{"formula": "CuCo4InSe8", "sg": "F-43m", "xc": "r²SCAN", "formation energy [eV atom⁻¹]": -0.38}
{"formula": "Ba5Mg4Zn4", "sg": "I4/m", "xc": "r²SCAN", "stiffness matrix element C16 [GPa]": 2.2}
{"formula": "C20H28NiS6", "sg": "#2", "xc": "r²SCAN+rVV10", "3d-projected electron count per Ni site in the occupied bands": 8.6, "occupied Ni 3d band center relative to the valence band maximum [eV]": -1.80, "2p-projected electron count per C site in the occupied bands": 3.2, "1s-projected electron count per H site in the occupied bands": 0.7, "occupied H 1s band center relative to the valence band maximum [eV]": -5.15, "3p-projected electron count per S site in the occupied bands": 4.1}
{"formula": "Ag2AuAsTe4", "sg": "#10", "xc": "r²SCAN+rVV10", "computed energy gap including spin-orbit interaction [eV]": 0.00}